Formula & Space group & Functional & Remark & Energy of mixing ΔE$_{mix}$ (reference states: NiMn and CoMn, both in space group Pm$\bar{3}$m) [meV per atom] \\
\hline
CoNiMn$_{2}$ & P4/mmm, #123 & LDA & doubtful: it includes the strain energy of another functional's geometry & 15.54 \\